According to HSEsol, a (010) film of Cu2GeTe3 (about 13 Å thick) has a computed bandgap energy of 0.00 eV.